Simulation summary

CrTaN2 (P4/mmm) by DFT-PBE (remark: doubtful) -> average band velocity magnitude at E$_F$ 5.982 10⁵ m/s
Pb3Sb (Pmmm) by DFT-PBE (remark: doubtful) -> average band velocity magnitude at E$_F$ 7.538 10⁵ m/s
AlPN2 (P-6m2) by PBEsol+D3(BJ) (remark: doubtful) -> average band velocity magnitude at E$_F$ 5.030 10⁵ m/s
cubic Mg$_2$TlIn (F-43m) by DFT-r2SCAN (remark: doubtful) -> average band velocity magnitude at E$_F$ 9.978 10⁵ m/s
AuAgPdSn (P3m1), on the lattice of AuCuPdSn by DFT-PBEsol (remark: doubtful) -> average band velocity magnitude at E$_F$ 7.646 10⁵ m/s
NiSc (Pm-3m) by DFT (LDA) -> average band velocity magnitude at E$_F$ 6.287 10⁵ m/s
TaVC2 (P-6m2), +2% uniaxial strain along [0001], other dimensions held by DFT-PBE (remark: doubtful) -> average band velocity magnitude at E$_F$ 3.264 10⁵ m/s
trigonal PtTe$_2$ (P-3m1), biaxially strained by -2% in the (10-10) plane by DFT (LDA) (remark: doubtful) -> average band velocity magnitude at E$_F$ 5.503 10⁵ m/s
hexagonal HfNbN$_2$ (P-6m2) by DFT-PBEsol (remark: doubtful) -> average band velocity magnitude at E$_F$ 4.705 10⁵ m/s
trigonal HfRuN$_2$ (P3m1) by DFT-PBE -> average band velocity magnitude at E$_F$ 2.658 10⁵ m/s
trigonal MoSSe (P3m1), at the lattice parameters of HfSSe by r2SCAN+rVV10 -> average band velocity magnitude at E$_F$ 1.783 10⁵ m/s
hexagonal CdTe (P6$_3$/mmc), at the lattice parameters of MnTe by DFT-PBE -> average band velocity magnitude at E$_F$ 4.927 10⁵ m/s
HfMoN2 (P-6m2) by optB88-vdW (remark: doubtful) -> average band velocity magnitude at E$_F$ 2.795 10⁵ m/s
tetragonal TaWN$_2$ (P4/mmm), at the lattice parameters of TaNbN$_2$ by optB88-vdW (remark: doubtful) -> average band velocity magnitude at E$_F$ 5.986 10⁵ m/s
tetragonal AgAl$_3$ (P4/mmm) by DFT-PBEsol (remark: doubtful) -> average band velocity magnitude at E$_F$ 9.425 10⁵ m/s
B2 CuPd, (001) biaxial strain, ε$_∥$ = +2%, ε$_⊥$ = 0 by revPBE -> average band velocity magnitude at E$_F$ 3.682 10⁵ m/s, energy relative to the unstrained structure 7.574 meV per atom